A (010) thin film of Cl<sub>3</sub>Li<sub>2</sub>Tl (ca. 8 Å thick, in the ordered crystal's own setting) was studied in HISS+SOC, where its electron affinity (EA) equals 2.97 eV. Within DFT-PBEsol, InIrMgZr (#216) is found to have an E<sub>form</sub> of -0.50 eV/atom. AgAuPd<sub>2</sub>Pt<sub>7</sub> (#8) was studied in DFT-PBEsol, where its volume per atom equals 15.2 Å³/atom. Within DFT-PBEsol, a (110)-oriented surface of Al<sub>2</sub>Co<sub>3</sub>W (#123) (7.7 Å thick film) is found to have an electronic DOS in a window of about ±0.2 eV centered on the Fermi energy of 0.847 states/eV per atom.